{"formula": "Sr2Te7O16", "sg": "No. 1", "xc": "r2SCAN", "B0 [GPa]": 28}